Sr2GdMoO6 [P21/c]; r2SCAN+U; spacing between the uppermost valence band and the next one of like spin: 0.00 eV
Rb3Tl4Cl8 [C2/m]; r2SCAN+rVV10; spacing between the uppermost valence band and the next one of like spin: 0.37 eV
Li4PtRhO6 [C2]; r2SCAN meta-GGA; spacing between the uppermost valence band and the next one of like spin: 0.10 eV
Ba2AlRuO6 [R-3m]; r2SCAN meta-GGA; spacing between the uppermost valence band and the next one of like spin: 0.03 eV
CuFe3(PO4)4 [Pm]; r2SCAN+U; spacing between the uppermost valence band and the next one of like spin: 0.21 eV
Ba2InTiTe5 [Cmc21]; r2SCAN+rVV10; spacing between the uppermost valence band and the next one of like spin: 0.00 eV
KCoInCl6 [C2]; r2SCAN+U+rVV10; spacing between the uppermost valence band and the next one of like spin: 0.02 eV
KCr3S3 [P63/m]; r2SCAN meta-GGA; spacing between the uppermost valence band and the next one of like spin: 0.00 eV
Fr2NaVF6 [C2/m]; r2SCAN+U; spacing between the uppermost valence band and the next one of like spin: 0.02 eV
LiCr3O8 [C2/m]; r2SCAN+U; spacing between the uppermost valence band and the next one of like spin: 0.06 eV
K2MoBr4Cl2 [C2/m]; r2SCAN+U+rVV10; spacing between the uppermost valence band and the next one of like spin: 0.11 eV
Rb2NbCl6 [I4/mmm]; r2SCAN+rVV10; spacing between the uppermost valence band and the next one of like spin: 2.33 eV